Task: estimate the PBEsol ΔSCF on r²SCAN+rVV10 geometries result for an O atom (in ClMoO2; bonded to Mo, and to Ni of the surface) of reacted MoO2Cl2 (split into ClMoO2 (on Ni) and Cl (on Ni)) on bare Ni(111) (coverage 1.20 per nm²) (remark: its lab check passed, but had no case like this; other products may be lower).
Answer: binding energy of the O 1s photoemission line (zero at the Fermi level, calibrated using one measured line) 530.23 eV

Task: estimate the r2SCAN result for wurtzite CdSe (P63mc) with an Ga-for-Cd substitution level of 2.78%, 4.9×10²⁰ per cm³ (ordered doping with neutral centers, lattice parameters constrained to undoped r2SCAN+rVV10 values, excluding spin-orbit coupling) (remark: the same calculation in HSE06 missed its lab check).
Answer: computed doping-induced change in the separation of the host-like conduction and valence band edges -0.083 eV

Task: estimate the r2SCAN result for a Zn atom (neighbours O at 2.01, 2.02, 2.04, 2.15 and 2.22 Å; nearest metal Ga at 2.96 Å; 3.84 Å from the defect) at an O vacancy (charge +2; the missing O was bonded to 1 In and 2 Ga; nearest metals Ga at 1.7 Å, In at 2.3 Å, Ga at 2.9 Å, Ga at 3.0 Å and In at 3.5 Å) in non-crystalline In–Ga–Zn oxide with [In]:[Ga]:[Zn] = 3:2:1 (remark: such values missed their lab check; a learned potential made the glass).
Answer: electric quadrupole interaction constant C_Q(⁶⁷Zn) 19.3 MHz and asymmetry parameter η of the electric field gradient tensor 0.78

Q: What does HSE06 give for an interstitial Au atom in ordered Mg₀.₅Zn₀.₅O [Pmc2₁] (chemically ordered alloy) (remark: a lower state may be missing; a charge may not be stable; this method missed its lab check on levels)?
A: The no-phonon line energy for electron trapping by the defect in charge state +2 is 3.57 eV, the reorganization energy for electron capture by the q = +2 defect is 1.05 eV, the free-to-bound emission peak (radiative electron capture, initial q = +2) is 2.52 eV and the emission FWHM at 300 K for electron capture in charge state +2 is 0.61 eV.

Task: estimate the r²SCAN ΔSCF on r²SCAN+rVV10 geometries result for a C atom (bonded to 3 H and N; C-N 1.45 Å) of intact adsorbed Zr(NEtMe)4 on hydroxylated m-ZrO₂(-111) slab with 4.5 bridge-bonded OH per nm² of surface (θ = 0.75 nm⁻²) (remark: its lab check passed, but had no case like this; a bond of the surface opens).
Answer: C 1s binding energy (referenced to the vacuum level of the adsorbate-free surface, calibrated to one measured line) 290.43 eV

Task: estimate the r²SCAN ΔSCF on r²SCAN+rVV10 geometries result for an O atom (in C7H9MgO3; bonded to 2 O) of the adsorbed product of the step O-Mg(EtCp)* + O3 → O-Mg(EtCpO3)* (earlier: Mg(EtCp)2 binds at O-H and loses EtCp as EtCpH) on α-cristobalite SiO₂(101) surface with 4.9 single silanol groups per nm² (θ = 0.61 nm⁻²) (remark: its lab check passed, but had no case like this; the product may have lower forms).
Answer: initial-state component of the O 1s binding energy shift with respect to the substrate line 1.69 eV

Task: estimate the r2SCAN result for an interstitial Ag atom in a-SiC:H with 42% H (charge q = -1, EF − E_VBM = Eg/2, mean of the per-cell minimum-energy sites) (remark: not checked against measurements; the glass is a bond-switching model).
Answer: solution energy with bulk silver as the reference state 1.99 eV and formation energy with μ_Ag set to the energy of an isolated Ag atom -0.88 eV

Q: What does PBEsol give for a single Mn atom adsorbed on the Ta(110) surface at a biaxial tensile strain of 1.5% (remark: the same calculation in r2SCAN+rVV10 missed its lab check on metal adatoms)?
A: The adsorption energy referenced to the isolated gas-phase atom (negative if bound) is -3.863 eV.

Q: What does r2SCAN give for an O atom (bonded to 3 Ga; 3.68 Å from the defect) at interstitial H (charge +1; as a hydroxyl; nearest metals Ga at 2.5 Å, Ga at 2.5 Å, Ga at 2.7 Å, Ga at 2.9 Å and Ga at 3.1 Å) in amorphous form of Ga₂O₃ (remark: not checked against measurements; a learned potential made the glass; without the cell's charged background, about 0.2 eV higher per unit of positive charge; with the core hole its sign may differ)?
A: The initial-state ΔBE(O 1s) vs. the O mean in the defect-free film is -0.14 eV and the initial-state ΔBE(O 1s) vs. the same atom without the defect is 0.00 eV.

Q: What does ωB97X-D3(BJ) give for gaseous AsMe2(SiMe3) (name: dimethyl(trimethylsilyl)arsine)?
A: The E_ZPE is 5.091 eV.

Task: estimate the LAK on r²SCAN geometries result for Se-doped GaAlAs₂ (P-4m2, 3.12% of As sites substituted, 6.8×10²⁰ cm⁻³) (chemically ordered alloy, periodic neutral impurities, r2SCAN lattice of the undoped host, spin-orbit coupling neglected) (remark: the same calculation in HSE06 missed its lab check).
Answer: computed doping-induced change in the separation of the host-like conduction and valence band edges -0.005 eV

Q: What does r²SCAN+rVV10 give for a surface Ir atom (bonded to 9 Ir, and to Cl and W of the adsorbate; 0.1 Å above the adsorbate-free surface's top heavy atom) beside intact adsorbed WOCl4 on clean Ir(111) surface (θ = 0.98 nm⁻²) (remark: partly dissociated, with a bond stretched by over 18%; at best metastable, as a reacted form is lower)?
A: The smallest bonded Ir–Ir distance is 2.70 Å, the largest bonded Ir–Ir distance is 2.80 Å, the Ir(surface)-Cl(adsorbate) bond distance is 2.41 Å and the Ir(surface)-W(adsorbate) bond distance is 2.86 Å.

Task: estimate the r2SCAN result for the recoil ejection of H from the surface of initially clean Mo(110) with 1.2 H atoms added per nm² (H knocked outward at 0° to the surface normal, no atom higher, 3 H-Mo bonds to the substrate, 0.84 nm² supercell at 0 K) (remark: this method missed its lab check on differences between elements' cohesive energies).
Answer: unrelaxed removal energy of neutral H (all atoms fixed) 3.15 eV

Task: estimate the RPBE on rescaled r²SCAN geometries result for S diffusing interstitially in TiC (titanium(IV) carbide) [Fm-3m] (at the energy minimum S displaces one C atom and sits on its lattice site) (remark: not checked against measurements; the lowest interstitial has a host atom off its site, which may take a high barrier to reach; in the undisturbed crystal it would dissolve less, bind to vacancies much more strongly and perhaps move faster; a lower path may have been missed; reaching this path from the most stable site may cost more).
Answer: 3D migration energy barrier Em without zero-point correction 5.36 eV and migration energy Em for three-dimensional diffusion including r2SCAN ZPE 5.34 eV

Q: What does HSE06 give for the complex formed by a Si-for-B substitution and a N-site vacancy in cubic boron nitride (lowest formation energy configuration for each q) (remark: not checked against measurements)?
A: The (+1/0) charge transition level above the VBM is 2.85 eV, the pressure derivative of the (+1/0) level position above the valence-band maximum is -4 meV/GPa and the pressure coefficient of EC − ε(+1/0) is 7 meV/GPa.

Task: estimate the HSE06 result for N on O's site next to a vacancy of O in monoclinic HfO2 [P21/c] (on the O site with 4 Hf neighbours at a mean 2.20 Å and the O site with 3 Hf neighbours at a mean 2.08 Å, net spin 0 μB at charge +1 and 1 μB at charge 0) (remark: the host also self-traps holes; such energies were too low in their lab check).
Answer: vertical optical emission energy, defect to valence band, charge 0 before capture 2.86 eV and vertical optical ionization energy, hole to the valence band, initial charge state +1 5.21 eV